Computed values

Calculations on CH₃O adsorbed on Rh(111) with an O precoverage of 11.9 nm⁻² (surface cell area 1.01 nm²) with RPBE//rev-vdW-DF2 (remark: the same calculation in rev-vdW-DF2 missed its lab check on clean surfaces) yield an energy of formation from CH₄(g), H₂O(g) and H₂(g) of 2.51 eV and a change in adsorbate binding energy from the clean surface (positive = weakened, negative = strengthened) of 0.83 eV.
With rev-vdW-DF2, we obtain for CH₃O adsorbed on Ir(111) precovered with 1.9 hfac per nm² (1.61 nm² cell, hfac: hexafluoroacetylacetonate) (remark: this method missed its lab check on clean surfaces) an energy of formation from CH₄(g), H₂O(g) and H₂(g) of 1.06 eV.